First-principles data

- PbCdSe2 (Pmn21): WC computed band gap 0.56 eV
- trigonal ordered Sc₀.₂₅Al₀.₇₅N (P3m1), P = 8 GPa: HSE06 computed direct band gap 4.359 eV
- monoclinic W₄As₃Te₂Br₃ (Pm): r2SCAN+rVV10 electronic density of states near the Fermi level (within about 0.4 eV) 0.462 states/eV per atom
- orthorhombic ordered In₀.₂₅Ga₀.₇₅As₀.₅Sb₀.₅ (Amm2), +4.5% isotropic strain within the (010) plane: HSE06 (remark: doubtful: the step to a band edge, which was taken from another method's bands, may not hold here) computed band gap 0.00 eV
- monoclinic MnCoAs₄ (P2/m), +2% biaxial strain in (001), no Poisson relaxation: LDA computed band gap 0.00 eV
- O3-sodium chromite, uniaxial strain ε = -2% along [11̄00]: PBEsol (remark: not the ground state) a-axis lattice constant 2.945 Å, lattice parameter c 15.85 Å, density 4.422 g/cc, mean nearest-neighbour (NN) spacing 2.076 Å, minimum first-shell distance around Cr 1.989 Å, maximum distance from Cr to its first-shell neighbors 2.006 Å [experiment: unstrained NaCrO2 (α-NaFeO2 type, R-3m): a = 2.968, c = 15.94 Å]
- monoclinic Mo₃Ru₃P₂ (Pm), P = 6 GPa: PBEsol volume 13.7 Å^3/atom
- CuAu-I ordered GaInAs2 (P-4m2): PBEsol min. optical phonon freq. at Γ (imag. as negative) 57.61 cm^-1